Calculated properties

- Ca2NiN2 (I4/mmm): PBE0 largest spin moment on one atom 1.323 μB
- CNNbW (Pmma, orthorhombic): DFT (r2SCAN) density of states within about 0.2 eV of the Fermi level 0.200 states/eV per atom
- SrTe3 (P4/mbm): GW (G0W0 from HSE06) (remark: doubtful: the cell's symmetry or starting geometry may have kept it from a lower structure) theoretical smallest direct gap 1.697 eV
- Ag₆In (C2/m, monoclinic): vdW-DF2 formation energy 0.01 eV per atom